GAM gives SrPtO3 (space group Cmcm) a θD from the mean sound velocity of 398.5 K.

DFT-PBEsol gives Be2STe (space group I-42d) a θD from the mean sound velocity of 446.0 K.

DFT-PBEsol gives RbAsTe2 (space group R3m) a θD from the mean sound velocity of 189.4 K.

DFT-PBEsol gives Mg6La4CdAg (space group Fmm2) a θD from the mean sound velocity of 236.9 K.

DFT-PBEsol gives SrCaCuGa (space group R3m) a θD from the mean sound velocity of 186.5 K.

DFT-PBEsol predicts that Ta2NbAsSb2 (space group Amm2) has a θD from the mean sound velocity of 346.0 K.

DFT (LDA) gives Al2SiSe (space group I-42d) a θD from the mean sound velocity of 390.5 K.

DFT-PBEsol gives Sr4MgTe5 (space group R-3m) a θD from the mean sound velocity of 210.8 K.